amorphous InGaZnO4 of low density (4.75 g/cm³), O atom (bonded to 3 In; 3.65 Å from the defect) at an O vacancy (charge +2; the missing O was bonded to 3 In; nearest metals In at 2.4 Å, In at 2.6 Å, In at 2.9 Å, Zn at 3.1 Å and In at 4.0 Å) by r²SCAN (remark: not checked against measurements; a learned potential made the glass; without the cell's charged background, about 0.2 eV higher per unit of positive charge; with the core hole its sign may differ) => initial-state O 1s core-level shift (CLS) from the mean O binding energy in the defect-free film 0.24 eV, initial-state oxygen 1s core-electron binding energy minus that of the same atom without the defect 0.31 eV